DFT results

At the DD-RSH-CAM level, H_O in B-Nb2O5 (on the 8f site with 2 Nb neighbours at a mean 1.94 Å) (remark: this method missed its lab check on levels) shows an emission linewidth at 300 K for hole capture by the 0 charge state of 0.75 eV.
According to PBE0-D3(BJ)//ωB97X-D3(BJ), the gas-phase ion-pair formation e⁻ + GeH2(NH2) → GeH2⁺ (as loosely held pieces) + NH2⁻ + e⁻ (remark: not checked against measurements) has a thermodynamic energy threshold E_thr at 0 K of 10.86 eV.
At the RPA@PBEsol//r2SCAN+rVV10 level, SiH4 on fully dehydroxylated α-quartz SiO2(0001), closed by siloxane bridges (coverage 0.70 per nm², intact) (remark: not checked against measurements) shows an E_ads (negative for stable adsorption) of -0.12 eV.
According to hybrid DFT (HSE06), interstitial H near the a-HfO2/a-In2O3 interface (0.5 Å into the amorphous HfO2 from interface 2, bonded to 1 O at charge +1, bonded to 2 In at charge -1) (remark: one site in one model; this method missed its lab check) has a one third of the trace of the 1H hyperfine tensor A, atom with the most spin, charge state 0 of 982.5 MHz.
According to HSE06 on r2SCAN+rVV10 geometries, antipolar Pbca-HfO2 with 3.12% of the host cations replaced by scandium and 3.12% by niobium (stress-free, one quasi-random Hf30ScNbO64 cell) (remark: not checked against measurements) has a ΔE relative to the polar Pca2_1 phase of -12.7 meV per formula unit.
At the ωB97M(2)//PBE0-D3(BJ) level, the gas-phase reaction AlH2(tBu) → AlH3 + Me2C=CH2 (remark: not checked against measurements) shows a molar enthalpy of reaction, Δ_rH_m, at 298 K of 85.9 kJ/mol.
According to DFT (r2SCAN), an O atom (bonded to 4 In; 3.95 Å from the defect) at an O vacancy (charge +2; the missing O was bonded to 1 In, 1 Ga and 2 Zn; nearest metals Zn at 1.9 Å, Ga at 2.0 Å, In at 2.0 Å, Zn at 2.7 Å and Zn at 3.7 Å) in amorphous oxide with a metal composition of In:Ga:Zn = 2:1:1 (remark: such values missed their lab check; a learned potential made the glass; includes a lasting rearrangement of the glass) has a ¹⁷O quadrupolar coupling constant C_Q of 2.81 MHz and an electric field gradient asymmetry parameter of 0.73.
According to r2SCAN on r2SCAN+rVV10 geometries, a t-Hf0.5Zr0.5O2 (001) slab in vacuum (P42/nmc, 8 cation layers) (indexed on a 3.6 × 3.6 × 5.2 Å cell, Hf and Zr in alternate planes, with 2 × (O replaced by 2 F) on each face per 26 Å² cell) (remark: not checked against measurements; the film left that phase as it relaxed, and what it became depends on the search) has a surface excess energy per unit area, averaged over the top and bottom surfaces and referenced to the crystal and free HF and H2O at 0 K of -1.376 J/m2, a relative energy (references: monoclinic P21/c bulk, free HF and free H2O, 0 K) of -161.5 meV per cation, an E_sub per substitution of 2 F for one O on the pristine slab, using HF and producing H2O (negative when energetically favoured) of -2.243 eV and a magnitude of the vacuum-level step across the film of 0.00 eV.
According to LAK ΔSCF on r2SCAN geometries, an O atom (neighbours In at 2.07 Å (which has 5 O), In at 2.12 Å (6 O), In at 2.14 Å (6 O)) in amorphous In-Ga-Zn oxide (In:Ga:Zn = 4:2:3) (defect-free, quenched sample 3) (remark: not checked against measurements; a learned potential made the glass) has an O 1s core-level shift (CLS) from the mean O binding energy in the pristine film of -0.74 eV.
At the DFT (LDA) level, NaCl-type MgO with 4 Be substituted for Mg per 16 formula units (one quasi-random cell, (001) film at +2% biaxial strain, space group P1, pseudocubic axes a ≤ b, single domain at 0 K and fixed strain) (remark: not checked against measurements; r2SCAN+rVV10 misses the rise in permittivity seen in real (Be,Mg)O films) shows a secant permittivity along the film normal between ±1 MV/cm of 8.88, an out-of-plane induced polarization at 1 MV/cm of 0.70 μC/cm² and an out-of-plane energy storage density at 1 MV/cm of 0.35 J/cm³.
According to DFT (r2SCAN), polar orthorhombic (Pca21) HfO2 with Ti on 6.25% of the cation sites ((111) film at +1% biaxial strain, one quasi-random Hf30Ti2O64 cell, uniform polarization reversal with oxygen crossing the cation planes, through Pbcm) (remark: the same calculation in r2SCAN+rVV10 missed its lab check; real films switch at far lower fields) has a forward intrinsic coercive field (maximum-slope estimate from the switching path) of 17.2 MV/cm and a backward intrinsic coercive field (maximum-slope estimate from the switching path) of 17.9 MV/cm.
At the DFT (r2SCAN) level, a Ga vacancy with added H near the interface of amorphous SiO2 on amorphous InGaZnO4 (model 2) (2.4 Å into the amorphous InGaZnO4 from interface 1) (remark: one site in one model; a metastable level in HSE06; the glass itself may hold the carrier; includes a wider rearrangement of the stack; its depth differs with its charge; the same calculation in HSE06 missed its lab check) shows a (-1/-2) charge transition level above the a-InGaZnO4 VBM of 0.60 eV.
According to CCSD(T)//PBE0-D3(BJ), the gas-phase reaction Hf(NMe2)4 → Hf(NMe2)3 + NMe2 (remark: not checked against measurements) has a reaction enthalpy for bond cleavage at 298 K of 396.3 kJ/mol.
At the hybrid DFT (HSE06) level, the Va_Si-As_Si complex in 4H-SiC (4H polytype, charge -1, spin 1, on the quasi-cubic site of Si and the quasi-cubic site of Si, about C1 symmetry, nucleus: C with 3 Si at 1.83 to 1.84 Å, with the most spin) shows an A_iso(¹³C) of 60.8 MHz, a ¹³C anisotropic hyperfine parameter b (A∥ = a + 2b) of 29.2 MHz, a spin-up minus spin-down electron count in the atom's Voronoi cell of 0.678 electrons, an atomic s spin population ρs (PAW sphere) of 0.028 electrons and a PAW-sphere p spin population of the atom of 0.334 electrons.
At the ωB97M-V/SMD//B3LYP-D4 with no outer waters level, aqueous [MoO(OH)(H2O)4]²⁺ (distorted octahedral, doublet) shows a WBI for the terminal Mo–oxo bond of 2.04, a bond order between molybdenum and coordinated OH⁻ from Wiberg analysis of 0.90, a WBI_min(Mo–OH2) of 0.23 and a Mo–H₂O Wiberg bond order (highest value) of 0.40.
At the r2SCAN+rVV10 level, one Co atom on free-standing monolayer 1H-MoSe2 with two Se vacancies, one in each face and as close as they can be (where it lands) shows a net atomic charge of Co from Bader analysis of 0.24 e, a Hirshfeld moment on Co of 2.06 μB, a total magnetic moment of 3 μB and a closest Co–Mo distance of 2.53 angstrom.
At the ωB97M-V without VV10//ωB97X-D3(BJ) level, gaseous InCl3(PMe3) (name: trichloro(trimethylphosphine)indium) shows a magnitude of the dipole moment of 8.55 D.
At the DFT-PBEsol level, polar orthorhombic (Pca21) ZrO2 with Ce on 12.5% of the cation sites (stress-free, one quasi-random Zr28Ce4O64 cell, single domain, axis 1 the long one and 3 along the polarization as counted from fluorite) (remark: not checked against measurements) shows a 33 component of the piezoelectric strain tensor d of -3.2 pm/V, a 31 component of the piezoelectric strain tensor d of -1.4 pm/V, a 32 component of the piezoelectric strain tensor d of -2.7 pm/V, a 15 component of the piezoelectric strain tensor d of -2.1 pm/V, a 24 component of the piezoelectric strain tensor d of 10.4 pm/V and an effective thin-film piezoelectric constant d33,f, clamped in plane, along c of -4.67 pm/V.
At the LAK on r2SCAN geometries level, an O atom (bonded to 1 In, 2 Ga and 1 Zn; 3.31 Å from the defect) at interstitial H (charge -1; as H on metal; nearest metals Ga at 1.7 Å, Zn at 1.7 Å, In at 3.0 Å, Ga at 3.0 Å and In at 3.2 Å) in amorphous oxide with a metal composition of In:Ga:Zn = 2:2:1 (remark: such values missed their lab check; a learned potential made the glass; usually not the lowest form at this charge; includes a lasting rearrangement of the glass) shows a ¹⁷O quadrupolar coupling constant C_Q of 2.88 MHz.
At the HSE06 on r2SCAN geometries level, an In atom (neighbours O at 2.04, 2.09, 2.12, 2.14 and 2.31 Å; nearest metal Zn at 2.92 Å; 4.61 Å from the defect) at an O vacancy (charge +1; the missing O was bonded to 2 Ga and 1 Zn; nearest metals Ga at 1.7 Å, Ga at 2.2 Å, Ga at 3.1 Å, Zn at 3.3 Å and Zn at 3.4 Å) in amorphous In-Ga-Zn oxide (In:Ga:Zn = 1:1:2) (remark: a learned potential made the glass; this form is never the stable one in HSE06) shows a s contribution to the local spin moment in the PAW sphere of 0.006 electrons, an atomic p spin population (PAW sphere) of 0.002 electrons and an atomic d spin population ρd within the PAW radius of 0.001 electrons.
At the HSE06 ΔSCF on r2SCAN+rVV10 geometries level, a surface N atom (bonded to 3 Si; 0.4 Å below the adsorbate-free surface's top heavy atom; one of 2 alike) beside reacted WF6 (split into F4W (on N and Si) and 2 × F (on Si)) on bare (0001) β-Si3N4 (coverage 0.67 per nm²) (remark: its lab check passed, but had no case like this; the surface is metastable, as it has a lower form; other products may be lower) shows a N 1s core-level binding energy (CLBE, from the surface's pre-adsorption vacuum level, aligned to one measured peak) of 402.53 eV and a N 1s chemical shift referenced to the substrate's own N 1s line of -0.13 eV.
At the HSE06 on r2SCAN+rVV10 geometries level, carbon-doped Hf0.5Zr0.5O2, antipolar orthorhombic phase (Pbca), dopant concentration 12.5% of cation sites (stress-free, one quasi-random Hf14Zr14C4O64 cell) (remark: not checked against measurements) shows a computed band gap (counting any defect levels) of 4.78 eV.
At the PBE0-D3(BJ)/SMD//B3LYP-D4 level, the aqueous cleavage of the Si-N bond of Si(OH)3-NHSi(OH)3 (a cluster model of silicon nitride) by acid hydrolysis with H3O⁺ (3 further explicit waters, etchant at 1 mol/L, associative path) (remark: this method missed its lab check) shows a free energy of the pre-reaction complex with respect to the isolated reactants at 25 °C of 14.3 kJ/mol, a ΔG of TS1 for Si-O bond formation at 25 °C with respect to the separate reactants of 41.7 kJ/mol, a Gibbs free energy of the intermediate (adduct) relative to the separated reactants at 25 °C of 26.6 kJ/mol, a relative Gibbs energy of TS2 (Si-N cleavage and H transfer, 25 °C, separated reactants = 0) of 32.5 kJ/mol and a relative Gibbs energy of the post-reaction complex (25 °C, separated reactants as zero) of -41.6 kJ/mol.
At the ωB97M-V//ωB97X-D3(BJ) level, removal of one neutral fluorine atom from CH3CF2⁺ in vacuum to leave CH3CF⁺ (parent molecule: 1,1-difluoroethyl radical) (remark: not checked against measurements) shows a reaction energy for dissociation at 0 K of 5.93 eV.